Ce₂NiSiI₂ (#156) by r2SCAN+rVV10 → energy of exfoliation 15.1 meV Å⁻², E_exfol/atom 38 meV per atom, ΔV_vac across the monolayer 0.04 eV
RhSbS4 (C2/m) by r2SCAN+rVV10 → energy of exfoliation 18.9 meV Å⁻², E_exfol/atom 69 meV per atom, monolayer ionization energy 6.47 eV
TiSnO₃ (#148) by r2SCAN+rVV10 → energy of exfoliation 15.7 meV Å⁻², E_exfol/atom 35 meV per atom, monolayer ionization energy 5.76 eV
S₄At₂O₁₅ (#1) by r2SCAN+rVV10 → energy of exfoliation 19.6 meV Å⁻², E_exfol/atom 68 meV per atom, ΔV_vac across the monolayer 0.15 eV
In₂Te₃ (#164) by r2SCAN+rVV10 → energy of exfoliation 17.2 meV Å⁻², E_exfol/atom 54 meV per atom, exfoliation energy for a more favorable stacking order 21.5 meV Å⁻², monolayer DOS at EF 0.30 per eV per atom, monolayer WF 5.63 eV
MnSe2 (R-3m) by r2SCAN+rVV10 → energy of exfoliation 19.7 meV Å⁻², E_exfol/atom 71 meV per atom, exfoliation energy for a more favorable stacking order 21.1 meV Å⁻², monolayer WF 5.22 eV
Co₂SeS (#3) by r2SCAN+rVV10 → energy of exfoliation 26.3 meV Å⁻², E_exfol/atom 89 meV per atom, ΔV_vac across the monolayer 0.37 eV, monolayer thickness excluding van der Waals radii 2.73 Å, d_interlayer (bulk) 5.17 Å
BaRhSi (#129) by r2SCAN+rVV10 → energy of exfoliation 40.5 meV Å⁻², E_exfol/atom 113 meV per atom, monolayer DOS at EF 0.66 per eV per atom, monolayer WF 2.70 eV, monolayer total magnetic moment 0.49 μB per formula unit